{"compound": "Na4Zr4In3N2", "space_group": "P3m1", "method": "r2SCAN+rVV10", "atomic volume [Å³ per atom]": 21.9}
{"compound": "ordered Ba0.5Ca0.5O", "space_group": "Pnma, orthorhombic", "method": "r2SCAN0", "atomic volume [Å³ per atom]": 17.4}
{"compound": "La3Ir2Cu", "space_group": "Pnma, orthorhombic", "method": "r2SCAN meta-GGA", "atomic volume [Å³ per atom]": 24.6}
{"compound": "Pd4Ag3Hg", "space_group": "Amm2", "method": "r2SCAN meta-GGA", "atomic volume [Å³ per atom]": 16.4}
{"compound": "Ba3Mo2O9", "space_group": "R-3c", "method": "r2SCAN meta-GGA", "atomic volume [Å³ per atom]": 14.7}
{"compound": "Sr3SnNb8O24", "space_group": "P1, triclinic", "method": "r2SCAN meta-GGA", "atomic volume [Å³ per atom]": 13.3}
{"compound": "Be3Al2N4", "space_group": "P63/mmc", "method": "HSE06 hybrid DFT", "atomic volume [Å³ per atom]": 8.4}
{"compound": "AcTe3", "space_group": "Cmcm, orthorhombic", "method": "r2SCAN+D4", "atomic volume [Å³ per atom]": 34.3}